Calculated properties

crystal  symmetry  system  experimental value  functional  remark  result
Fe-Al compound FeAl6  Cmcm  As on the Al site (As_Al) (site 3 of 3), substituted fraction x = 1/24  -  TM  -  density of states within about 0.4 eV of the Fermi level 0.386 states/eV per atom
IrRh2Zn  I-4m2  (100) surface, 7.6 Å film  -  TM  -  density of states within about 0.2 eV of the Fermi level 0.990 states/eV per atom
copper phosphide (Cu2P)  Fm-3m  (111)-oriented surface, 6.2 Å thick film  -  PBEsol  -  work function 5.2 eV
hafnium nitride (Hf4N5)  I4/m  C on the N site (C_N) (4-fold site), substituted fraction x = 1/20  -  BEEF-vdW  doubtful: it includes the strain energy of another functional's geometry  substitution energy 2.4 eV
palladium copper silver antimonide (Pd6CuAg3Sb2)  Cm  -  -  PBEsol  -  mean distance from Ag to its 12 nearest neighbours 2.825 Å; mean distance from Cu to its 12 nearest neighbours 2.794 Å
Mo4GaGeC2  P-6m2  Si on the Ge site (Si_Ge), substituted fraction x = 1/4  -  MACE-MPA-0 (machine-learned potential)  -  substitution energy -0.3 eV
NbFeSe2  P21/c  sheet, 1 layer  -  r2SCAN  -  work function 4.7 eV
cobalt hafnium silicide (Co6HfSi4)  P-6m2  -  -  r2SCAN  -  density of states within about 0.4 eV of the Fermi level 0.580 states/eV per atom
Nb2TiVO8  Cmmm  (100) surface, 9.9 Å film  -  r2SCAN  -  density of states within about 0.2 eV of the Fermi level 0.267 states/eV per atom; spin polarisation near the Fermi level 88.93 %; largest spin moment on one atom 2.013 μB
barium ruthenium oxide (BaRu2O6)  Pbam  (100)-oriented surface, 12.0 Å thick film  -  PBEsol  -  density of states within about 0.2 eV of the Fermi level 0.578 states/eV per atom
Sr3CaS2Cl4  Pm  -  -  HSE06+D3(BJ)  -  energy of formation -2.7 eV/atom
Ca4AuAg2  R-3m  neutral Ag vacancy, 28-atom cell, from the pure elements  -  r2SCAN  -  defect formation energy 0.7 eV
PbSnBeSe3  P21/m  -  -  PBEsol  -  mean distance from Pb to its 7 nearest neighbours 3.129 Å
cobalt phosphosulfide (CoPS)  Pca21  Pt on the Co site (Pt_Co), substituted fraction x = 1/8  undoped CoPS (pyrite-type derivative, tetragonal): band gap = 0.4 eV (298 K)  HSE06  -  calculated widest gap near the Fermi level 1.988 eV; calculated gap between filled and empty levels 0.000 eV
TiPtAu  I4mm  (110) surface, 4.7 Å film  -  HSE06  -  calculated band gap 0.0 eV
Ba2P7I  P21/m  neutral P monovacancy (V_P) (site 5 of 5), 40-site supercell  -  PBEsol  -  net spin moment of the cell 1 μB; largest spin moment on one atom 0.279 μB
L21 FeCo2Ga  -  Na on the Fe site (Na_Fe), substituted fraction x = 1/8  -  r2SCAN  -  substitution energy 3.6 eV
Pb4SSe2Te  P4/mmm  (110) surface, 6.2 Å film  -  HISS+SOC  -  calculated band gap 1.3 eV
CsRbK2Na4Se4  I4mm  -  -  HSE06  -  energy of formation -1.2 eV/atom
La5Si3O  P63/mcm  N on the O site (N_O), substituted fraction x = 1/4  -  BLYP  doubtful: it includes the strain energy of another functional's geometry  substitution energy 2.8 eV
palladium copper antimonide (Pd5Cu2Sb)  Fmmm  Ga on the Sb site (Ga_Sb), substituted fraction x = 1/4  -  r2SCAN  -  density of states within about 0.4 eV of the Fermi level 0.482 states/eV per atom
V4Pd  Fmmm  (010) surface, 8.5 Å film  -  SG4  -  density of states within about 0.2 eV of the Fermi level 1.186 states/eV per atom
magnesium zinc selenide (MgZnSe2)  I-42d  (110)-oriented surface, 8.2 Å thick film  -  LDA  -  electron affinity 4.0 eV
Ni-Au-Sn compound NiAuSn2  Pmmn  (100)-oriented surface, 7.7 Å thick film  -  r2SCAN+rVV10  -  work function 4.5 eV